Simulation summary

Compound, Method, Remark, "ΔHTS (298 K, singlet, step 2 of 2, vs. separated reactants) [kJ mol⁻¹]"
vapor-phase ligand metathesis of MoO2I2 with BCl3 giving MoO2ClI and BCl2I, r2SCAN-D4//ωB97X-D3(BJ), not checked against measurements; a lower saddle may exist, 66.7